Simulation summary

Calculations on an ordered alloy with carbon at a site fraction x = 1/16 on the germanium sublattice of germanium (Ge) [No. 227] (neutral Ge15C cell of symmetry F-43m, in shear on (111) along [11-2], other stresses relaxed) with PBEsol yield a Cauchy shear stress τ under 21% shear deformation of 4.26 GPa, a Cauchy shear stress τ under 24.5% shear deformation of 4.21 GPa and a Cauchy shear stress τ under 28% shear deformation of 4.08 GPa.

With r2SCAN, we obtain for an O atom (of a hydroxyl; neighbours In at 2.25 Å (which has 6 O), In at 2.26 Å (5 O), In at 2.39 Å (6 O); H at 0.988 Å; 0.99 Å from the defect) at interstitial H (charge -1; as a hydroxyl; nearest metals In at 2.6 Å, In at 2.8 Å, In at 2.8 Å, In at 2.8 Å and In at 3.2 Å) in amorphous In-Zn oxide (In:Zn = 2:1) (remark: such values missed their lab check; a learned potential made the glass; it may ionize in a larger cell; metals trap two of the electrons, and in HSE06 such forms are almost never as stable as charge +1; includes a lasting rearrangement of the glass) a C_Q (e²qQ/h) of ¹⁷O of -4.32 MHz and an asymmetry parameter η of the electric field gradient tensor of 0.36.